According to hybrid DFT (HSE06), SrCa2RhO6 (P21/c, No. 14) has a calculated energy gap of 1.5 eV.
According to DFT (r2SCAN), Mg2Pt5Cu (I4/mmm, No. 139) has a R(450 nm) of 62 %, a R(550 nm) of 61 %, a R(633 nm) of 60 % and a R(650 nm) of 60 %.
At the DFT (r2SCAN) level, Sr2In2Sn (C2/m, No. 12) shows an imaginary dielectric function ε_2 (interband only) at 3 eV of 13 and an imaginary dielectric function ε_2 (interband only) at 5 eV of 5.3.
According to DFT (r2SCAN), BiMgTiO5 (P21/c, No. 14) has a V_zz(Bi) of -14.8 ×10²¹ V/m², an EFG asymmetry parameter η at the Bi site of 0.67, a magnitude of the Bi quadrupole coupling constant of 151 MHz, a Bi NQR frequency ν_NQR (highest line) of 24.2 MHz, a V_zz(Mg) of -0.94 ×10²¹ V/m² and an EFG asymmetry parameter η at the Mg site of 0.92.
According to DFT (r2SCAN), Tl2HgCdF6 (C2/m, No. 12) has a mean Bader basin volume V_Bader of Tl of 27.9 Å3, a mean Bader basin volume V_Bader of Hg of 17.6 Å3, a mean Bader basin volume V_Bader of Cd of 13.9 Å3 and a mean Bader basin volume V_Bader of F of 14.5 Å3.
According to hybrid DFT (HSE06), MgSeO4 (Cmcm) has a calculated minimum vertical gap between the valence and conduction bands of 5.45 eV and a bandgap calculated with spin–orbit coupling (SOC) of 5.34 eV.
According to r2SCAN+rVV10, Tl5BiS4 (C2/m, No. 12) has a m*_h,b of 0.41 m0, a hole effective mass m_h* at 3° from the (001) normal of 0.44 m0 and a m_h at 3° to [100] of 0.62 m0.
At the r2SCAN+rVV10 level, Sn4Se3S2 (C2/m, No. 12) shows a centre of gravity of the occupied S 3p states with respect to the Fermi energy of -3.37 eV.
According to DFT (r2SCAN), Na3HgF7 (Cm, No. 8) has an absolute value of the spin moment μ_S at the Hg site (SOC included) of 0.52 Bohr magnetons and a total spin mag. moment incl. SO coupling of 1.94 μB per formula unit.
At the r2SCAN shifted to the HSE06 gap level, Na2Nb4O11 (R-3c, No. 167) shows a refractive index for 589 nm light polarised normal to the c axis of 2.30 and a real part of the refractive index for E ∥ c at 589 nm of 2.41.
According to DFT (r2SCAN), K2CaP2O6 (C2/m) has a mean Bader basin volume V_Bader of K of 18.8 Å3, a mean Bader basin volume V_Bader of Ca of 11.8 Å3, a mean Bader basin volume V_Bader of P of 5.4 Å3 and a mean Bader basin volume V_Bader of O of 17.1 Å3.
At the DFT (r2SCAN) level, La2Pt4InGe3 (P-4m2, No. 115) shows a Ge 4p projected DOS at the Fermi level (states/eV per Ge atom) of 0.41.
At the DFT (r2SCAN) level, Ca2Au3Al4Si (P-4m2, No. 115) shows a theoretical density of 6.79 g/cm^3.
At the r2SCAN+U level, FePO4 (Pna21) shows a per-atom electron population of the occupied Fe(3d) states of 5.7, a mean energy of the filled iron 3d states measured from the valence band edge of -5.18 eV, a per-atom electron population of the occupied P(3p) states of 1.0, a mean energy of the filled phosphorus 3p states measured from the valence band edge of -4.93 eV, a per-atom electron population of the occupied O(2p) states of 5.1 and a mean energy of the filled oxygen 2p states measured from the valence band edge of -2.70 eV.
According to r2SCAN+rVV10, K3LaBi2Te6 (C2/m, No. 12) has a nearest-neighbour Bi–Te distance of 3.16 angstrom, a nearest-neighbour La–Te distance of 3.24 angstrom and a nearest-neighbour K–Te distance of 3.47 angstrom.
At the DFT (r2SCAN) level, Sr(N3)Cl (P21/m, No. 11) shows an effective electron mass in the a direction of 0.75 m0, an electron m* (∥ b) of 1.3 m0 and an electron effective mass perpendicular to the ab plane of 2.1 m0.
According to DFT (r2SCAN), ZrMoN (P4/nmm, No. 129) has a modulus of elasticity in shear of 145 GPa, an elastic modulus of 366 GPa, a Poisson's ratio of 0.26, a theoretical density of 8.27 g/cm^3, an incompressibility K of 257 GPa and a universal anisotropy factor A_U of 0.17.
According to r2SCAN+rVV10, Y5GaS9 (P-1, No. 2) has an E_form of -2.1 eV per atom.
According to r2SCAN+rVV10, (HCl)2(SeCl4) (C2/c, No. 15) has an atomic volume of 23 Å^3/atom.
At the r2SCAN+rVV10 level, AgMnTe2 (Ibam, No. 72) shows a density of states at the Fermi energy of 0.30 per eV per atom.
At the DFT (r2SCAN) level, Zr2CoGe2 (C2/m) shows a plasma frequency ω_p of 1.53 eV, an RMS Fermi velocity of 2.15 ×10⁵ m/s, a ρλ of 48.7 ×10⁻¹⁶ Ω m², a min. plasma freq. of 1.39 eV, a largest principal value of ω_p of 1.73 eV and a resistivity × MFP along the best axis of 41.3 ×10⁻¹⁶ Ω m².
According to DFT (r2SCAN), Ti2Zn2Al7 (C2/m) has a maximum ρλ over the transport axes of 36.1 ×10⁻¹⁶ Ω m².
At the DFT (r2SCAN) level, Ta7Mo (Pmmm) shows a ⟨q_Bader⟩(Ta) of 0.09 e and a ⟨q_Bader⟩(Mo) of -0.65 e.
According to DFT (r2SCAN), CaY2S3 (Immm, No. 71) has a R(450 nm) of 4 %, a R(550 nm) of 53 %, a R(633 nm) of 77 % and a R(650 nm) of 79 %.
According to DFT (r2SCAN), Mg2RuRhAs2 (Ibam) has a density of states at the Fermi energy of 0.43 per eV per atom.
According to DFT (r2SCAN), Ca5Pt2Au2 (Cmce, No. 64) has a Ca 3d projected DOS at the Fermi level (states/eV per Ca atom) of 0.36, a Pt 5d projected DOS at the Fermi level (states/eV per Pt atom) of 0.13 and an Au 5d projected DOS at the Fermi level (states/eV per Au atom) of 0.025.
According to DFT (r2SCAN), La3Ir2Sn4 (C2/m, No. 12) has a D(E_F) with spin-orbit interaction of 0.52 per eV per atom.
Experiment gives K2ThF6 (phase not stated) a refractive index of 1.488 (at 589 nm, middle principal value) and a refractive index of 1.463 (at 589 nm, least principal value). According to r2SCAN shifted to the HSE06 gap, beta1-K2ThF6 has a refractive index for 589 nm light polarised normal to the c axis of 1.50 and a real part of the refractive index for E ∥ c at 589 nm of 1.51.
At the DFT (r2SCAN) level, GdAg2In (Fm-3m, No. 225) shows a plasma frequency ω_p of 4.46 eV, an RMS Fermi velocity of 6.85 ×10⁵ m/s and a ρλ of 18.1 ×10⁻¹⁶ Ω m².
According to DFT (r2SCAN), La2Ir2Al (Cmce) has a D(E_F) with spin-orbit interaction of 0.80 per eV per atom and a cohesive energy with SOC of 5.65 eV per atom.
At the DFT (r2SCAN) level, Ca2ScNbO6 (C2/m, No. 12) shows an elastic modulus c11 of 298 GPa, an elastic modulus c12 of 85.1 GPa, an elastic modulus c13 of 124 GPa, an elastic modulus c22 of 290 GPa, an elastic modulus c23 of 110 GPa and an elastic modulus c33 of 301 GPa.
According to DFT (r2SCAN), La6Ir4Pd (I-42m, No. 121) has a plasma frequency ω_p of 3.03 eV, an RMS Fermi velocity of 3.98 ×10⁵ m/s, a ρλ of 22.8 ×10⁻¹⁶ Ω m², a min. plasma freq. of 2.71 eV, a largest principal value of ω_p of 3.18 eV and a resistivity × MFP along the best axis of 21.1 ×10⁻¹⁶ Ω m².